Simulation summary

Calculations on CaGa₂ (space group No. 194) with r2SCAN meta-GGA yield a volume of 21.0 Å³/atom.

Calculations on HfSnS₃ (space group No. 62) with r²SCAN+rVV10 yield an energy to give off solid S of 1.10 eV per atom and a mass that the first step gives off as S of 8.1 %.

With r²SCAN+rVV10, we obtain for LaPdSb (space group No. 186) a net magnetic moment of 0.00 μB/atom.

With r2SCAN meta-GGA, we obtain for Li₃Lu₃As₄ (space group No. 166) a formation energy of -1.33 eV/atom.

With an optimally tuned hybrid with spin-orbit coupling, we obtain for Cs₂CaSnBr₆ (space group No. 225) a theoretical band gap of 5.08 eV.

Calculations on TiCoSn (space group No. 216) with DFT (PBE) yield a formation energy of -0.32 eV/atom.

With r²SCAN+rVV10, we obtain for Ca₂CoRuO₆ (space group No. 148) a net magnetic moment of 0.30 μB/atom.

With r²SCAN+rVV10, we obtain for RbPd₂F₅ (space group No. 74) a net magnetic moment of 0.00 μB/atom.

With a learned potential, which relaxed it where DFT didn't, we obtain for Ba₂TiO₃ (space group No. 71) a volume, as a learned potential alone relaxes it of 17.37 Å³ per atom, a formation energy, as a learned potential alone relaxes it of -2.898 eV per atom and an energy above rivals, as a learned potential alone relaxes it of 13 meV per atom.

With r²SCAN+rVV10, we obtain for YCr2Si2 (space group I4/mmm) a volume of 16.8 Å³/atom.

With r2SCAN meta-GGA, we obtain for V₂H (space group No. 77) a formation energy of -0.13 eV/atom.

With r2SCAN meta-GGA, we obtain for Lu₅Os₇Ge₆ (space group No. 38) a net magnetic moment of 0.00 μB/atom.

Calculations on CrPCl₈ (space group No. 15) with r²SCAN+rVV10 yield a formation energy of -1.11 eV/atom.

With DFT (PBE), we obtain for Y₂Au₂In (space group No. 127) a volume of 23.8 Å³/atom.

With r²SCAN+U, we obtain for LiFeIn₄O₈ (space group No. 216) a formation energy of -1.83 eV/atom.

Calculations on TiTaB₄ (space group No. 51) with r2SCAN meta-GGA yield a volume of 8.8 Å³/atom.